{"formula": "Sc₂AgAl", "sg": "P4/mmm, tetragonal", "case": "at the lattice parameters of Sc₂CuAl", "xc": "DFT-PBEsol", "density of states within about 0.2 eV of the Fermi energy [states/eV per atom]": 0.674, "⟨v_F⟩ [10⁵ m/s]": 3.085, "isotropically averaged Drude plasma energy [eV]": 3.806, "intraband plasma frequency ω_p (E ∥ ab) [eV]": 3.672, "Drude ħω_p (c-axis component) [eV]": 4.061, "directionally averaged resistivity–mean free path product [10⁻¹⁶ Ω m²]": 14.41}
{"formula": "MnAu5", "sg": "Cmmm", "xc": "vdW-DF-C09", "density of states within about 0.2 eV of the Fermi energy [states/eV per atom]": 0.383, "spin polarisation in the vicinity of the Fermi level [%]": -24.18, "largest local spin magnetic moment μ_spin [μ_B]": 4.084}
{"formula": "RbVSe2", "sg": "I-4m2", "xc": "DFT-PBEsol", "density of states within about 0.2 eV of the Fermi energy [states/eV per atom]": 0.461, "⟨v_F⟩ [10⁵ m/s]": 2.575, "spin polarisation in the vicinity of the Fermi level [%]": 99.38, "Hill-averaged shear modulus G_H [GPa]": 15.14, "isotropic Young's modulus in the Voigt–Reuss–Hill (VRH) scheme [GPa]": 39.27, "C11 [GPa]": 57.29}
{"formula": "Ta₂W₄Mo", "sg": "R3̄m, rhombohedral", "case": "+1.6% [0001] uniaxial strain", "xc": "BEEF-vdW", "density of states within about 0.2 eV of the Fermi energy [states/eV per atom]": 0.380, "E_strained − E_unstrained [meV per atom]": 3.213, "uniaxial stress (+ tensile, − compressive) [GPa]": 3.852}
{"formula": "L12 TaRh3", "sg": "Pm-3m", "xc": "r2SCAN+SOC", "density of states within about 0.2 eV of the Fermi energy [states/eV per atom]": 0.486, "⟨v_F⟩ [10⁵ m/s]": 5.557}
{"formula": "Ta3W2Ti", "sg": "P4/mmm", "xc": "DFT-HSE06", "density of states within about 0.2 eV of the Fermi energy [states/eV per atom]": 0.855}
{"formula": "CaLaNi₂Si₄", "sg": "Amm2, orthorhombic", "xc": "TM", "density of states within about 0.2 eV of the Fermi energy [states/eV per atom]": 0.421}
{"formula": "bcc elemental lead", "xc": "BEEF-vdW", "density of states within about 0.2 eV of the Fermi energy [states/eV per atom]": 0.628, "⟨v_F⟩ [10⁵ m/s]": 12.28, "energy relative to fcc [meV per atom]": 38.38}
{"formula": "PtCo₄Pd", "sg": "P2/m, monoclinic", "xc": "r2SCAN+rVV10", "density of states within about 0.2 eV of the Fermi energy [states/eV per atom]": 0.764, "spin polarisation in the vicinity of the Fermi level [%]": -58.98, "largest local spin magnetic moment μ_spin [μ_B]": 2.032}
{"formula": "NbAuAl₂", "sg": "P4/mmm, tetragonal", "case": "(100) plane strained biaxially by -2%", "xc": "DFT-HSE06", "density of states within about 0.2 eV of the Fermi energy [states/eV per atom]": 0.232, "⟨v_F⟩ [10⁵ m/s]": 6.541, "E_strained − E_unstrained [meV per atom]": 10.77, "mean in-plane stress σ_∥ (positive = tensile) [GPa]": -5.521}
{"formula": "HfSc₂B₆", "sg": "P6/mmm, hexagonal", "xc": "optB86b-vdW", "density of states within about 0.2 eV of the Fermi energy [states/eV per atom]": 0.229}
{"formula": "V₂Al₃", "sg": "C2/m, monoclinic", "case": "-2% [001] uniaxial strain", "xc": "MN15-L", "density of states within about 0.2 eV of the Fermi energy [states/eV per atom]": 0.332}
{"formula": "Pt₂NiIn", "sg": "P4/mmm, tetragonal", "xc": "DFT-PBEsol", "density of states within about 0.2 eV of the Fermi energy [states/eV per atom]": 0.791, "⟨v_F⟩ [10⁵ m/s]": 3.242, "spin polarisation in the vicinity of the Fermi level [%]": -33.14, "Hill-averaged shear modulus G_H [GPa]": 78.09, "isotropic Young's modulus in the Voigt–Reuss–Hill (VRH) scheme [GPa]": 208.4, "C11 [GPa]": 280.4}
{"formula": "InGeTe₂", "sg": "R3̄m, rhombohedral", "case": "(0001) plane strained biaxially by +3%", "xc": "DFT-HSE06", "density of states within about 0.2 eV of the Fermi energy [states/eV per atom]": 0.383, "⟨v_F⟩ [10⁵ m/s]": 8.508, "E_strained − E_unstrained [meV per atom]": 10.85, "mean in-plane stress σ_∥ (positive = tensile) [GPa]": 2.081}
{"formula": "LiZrBi", "sg": "P4/nmm, tetragonal", "xc": "DFT-PBEsol", "density of states within about 0.2 eV of the Fermi energy [states/eV per atom]": 0.965, "C11 [GPa]": 33.79, "C12 [GPa]": 31.17, "C13 [GPa]": 17.99, "C33 [GPa]": 78.91, "C44 [GPa]": 0.31}
{"formula": "A15 Nb₃Sb", "xc": "optB88-vdW", "density of states within about 0.2 eV of the Fermi energy [states/eV per atom]": 0.651}
{"formula": "NiPtGe", "sg": "F4̄3m, cubic", "xc": "PBEsol+SOC", "density of states within about 0.2 eV of the Fermi energy [states/eV per atom]": 0.578}
{"formula": "NbZr₃", "sg": "Pmm2, orthorhombic", "xc": "rVV10", "density of states within about 0.2 eV of the Fermi energy [states/eV per atom]": 1.175, "⟨v_F⟩ [10⁵ m/s]": 3.423}
{"formula": "InAl₂P₂Bi", "sg": "P3m1, trigonal", "xc": "DFT-PBEsol", "remark": "doubtful", "density of states within about 0.2 eV of the Fermi energy [states/eV per atom]": 0.474}
{"formula": "HfCrSi₂C₄", "sg": "P3m1, trigonal", "xc": "MS-PBEl", "density of states within about 0.2 eV of the Fermi energy [states/eV per atom]": 0.061, "spin polarisation in the vicinity of the Fermi level [%]": 95.63, "largest local spin magnetic moment μ_spin [μ_B]": 2.070}
{"formula": "ZrTi₃Cu₄", "sg": "P4mm, tetragonal", "xc": "DFT-PBEsol", "density of states within about 0.2 eV of the Fermi energy [states/eV per atom]": 0.625, "Hill-averaged shear modulus G_H [GPa]": 62.26, "isotropic Young's modulus in the Voigt–Reuss–Hill (VRH) scheme [GPa]": 162.7, "C11 [GPa]": 234.8, "C12 [GPa]": 66.66, "C13 [GPa]": 116.0}
{"formula": "In4BSb5", "sg": "Imm2", "case": "+1% biaxial strain in the (001) plane", "xc": "DFT (LDA)", "density of states within about 0.2 eV of the Fermi energy [states/eV per atom]": 0.058}
{"formula": "3R-niobium(IV) selenide", "sg": "R3m, rhombohedral", "case": "(0001) plane strained biaxially by -1%", "xc": "rVV10", "density of states within about 0.2 eV of the Fermi energy [states/eV per atom]": 0.962, "⟨v_F⟩ [10⁵ m/s]": 2.291, "E_strained − E_unstrained [meV per atom]": 2.432, "mean in-plane stress σ_∥ (positive = tensile) [GPa]": -1.781}
{"formula": "WMoPt4", "sg": "P4/mmm", "xc": "DFT (LDA)", "density of states within about 0.2 eV of the Fermi energy [states/eV per atom]": 0.685}